DFT results

Task: estimate the r²SCAN result for Mg2CrPd5 in Pbam.
Answer: formation energy -0.4 eV/atom

Task: estimate the r²SCAN+rVV10 result for Na2Pa2ZrSe6 in C2/m.
Answer: formation energy -1.5 eV/atom

Q: What does r²SCAN+U give for CoF6LiPd in P4_2nm, tetragonal?
A: The formation energy is -2.2 eV/atom.

Q: What does r²SCAN+rVV10 give for PaRb2Te6Y2 in C2/m, monoclinic?
A: The formation energy is -1.5 eV/atom.

Task: estimate the r²SCAN result for Ca2O6RhRu in P2_1/c, monoclinic.
Answer: formation energy -2.0 eV/atom

Task: estimate the r²SCAN result for Ca2HfZrO6 in P21/c.
Answer: formation energy -3.6 eV/atom

Task: estimate the r²SCAN result for RbAu2Pb2 in C2/m.
Answer: formation energy -0.3 eV/atom

Q: What does r²SCAN+U give for Mn2O3 in Pbca?
A: The formation energy is -2.0 eV/atom.
Measurements on Mn2O3 (Pbca) find a formation enthalpy of -958 kJ/mol (orthorhombic).

Q: What does r²SCAN give for Cu2PtY8 in C2/m, monoclinic?
A: The formation energy is -0.3 eV/atom.

Task: estimate the r²SCAN result for Ag2PRbS4 in I-42m, tetragonal.
Answer: formation energy -0.6 eV/atom

Q: What does r²SCAN give for Co3Mn2V in Cmmm, orthorhombic?
A: The formation energy is -0.2 eV/atom.

Task: estimate the r²SCAN+rVV10 result for AsCs2HSn in P2_1/m, monoclinic.
Answer: formation energy -0.5 eV/atom